First-principles data

At the r2SCAN+rVV10 level, tetragonal As3 Cs1 Zn4 [P4/mmm] shows a density of 5.65 g/cm³, an energy above competing phases of -42 meV/atom and a cohesive energy of 2.49 eV/atom.